formula & symmetry & system & functional & result \\
\hline
In$_{2}$SSe & R3m, #160 & substitutional Cl on the S site (site 2 of 2), site fraction 1/8 & PBE+D3(BJ) & a-axis length 3.980 Å; c lattice constant 49.12 Å; average nearest-neighbor distance at the 3-coordinate dopant site 2.746 Å; relative change in volume per atom 1.283 % \\
In6Ga6As2PSb9 & P1 & - & GGA-PBEsol & average volume per atom 29.7 Å^3/atom \\
BiSbSeTe$_{2}$ & P2/m, #10 & - & PET-OMAD-S+D3(BJ) (machine-learned potential) & average volume per atom 28.9 Å^3/atom \\
C$_{2}$KLaO$_{6}$ & Pmn2$_{1}$, #31 & - & SevenNet-0 (machine-learned potential) & wavenumber of the lowest-lying optical phonon at the Brillouin zone centre (negative if imaginary) 67.10 cm^-1 \\